Simulation summary

La3Au2Sn4 (C2/m) was studied in r²SCAN, where its incompressibility equals 66 GPa.